Si in Fd-3m, Ti on Si's site at the 90° Shockley partial, Burgers vector 1/6⟨112⟩, line along ⟨110⟩, glide plane (111), core structure: glide set, with the single-period reconstruction, one defect per 15.4 Å of line by HSE06 on r2SCAN geometries (remark: the same calculation in r2SCAN missed its lab check; the clean core has a lower form, which was corrected for) -> Eb to the dislocation (Eb > 0 attractive), EF − E_VBM = 0.1 eV 1.46 eV, Eb to the dislocation (Eb > 0 attractive), EF − E_VBM = 0.98 eV 1.48 eV
SiC in P63mc, Mg on Si's site at the Si core of the basal 90° Shockley partial, 4H polytype, Burgers vector 1/3⟨1-100⟩, line along ⟨11-20⟩, glide plane (0001), core structure: glide set, with the single-period reconstruction, one defect per 12.3 Å of line by HSE06 on r2SCAN geometries (remark: the same calculation in r2SCAN missed its lab check in Si; the clean core has a lower form, which was corrected for) -> defect–dislocation interaction energy at EF = Eg/2 above the VBM, attraction counted as positive, charge 0 at the core and -2 in bulk 1.81 eV, dislocation binding energy of the defect with charge +1, positive if attractive 3.69 eV, dislocation binding energy of the defect with charge 0, positive if attractive 3.12 eV, dislocation binding energy of the defect with charge -1, positive if attractive 1.87 eV, dislocation binding energy of the defect with charge -2, positive if attractive 1.03 eV
gallium monoarsenide in F-43m, gold on the gallium sublattice at the Ga core of a vacancy-type Frank partial, (111) stacking fault bounded by a 1/3⟨111⟩ partial running along ⟨110⟩, minimum-energy core found, linear defect density 1 per 16.0 Å by HSE06 on r2SCAN geometries (remark: the same calculation in r2SCAN missed its lab check in Si) -> Eb to the dislocation (Eb > 0 attractive), EF − E_VBM = 0.1 eV 2.12 eV, Eb to the dislocation (Eb > 0 attractive), EF − E_VBM = 1.22 eV 1.16 eV